{"formula": "MgZnO2", "sg": "Pmc21", "case": "B-on-Mg substitution (BMg), alloy with ordered site occupancies", "xc": "r²SCAN", "Bader charge of the B atom in charge state +1 [e]": 2.41}